According to r²SCAN+rVV10, polar orthorhombic (Pca2_1) ZrO2, Gd on 3.12% of cation sites, Ga on 3.12% of cation sites, compensating O vacancies on 1.56% of O sites (no applied stress, one SQS realization with cell contents Zr30GdGaO63) has a mean Born effective charge of Gd of 4.07 e, a mean Born effective charge of Zr of 5.35 e, a mean Born effective charge of Ga of 3.44 e and a mean Born effective charge of O of -2.67 e.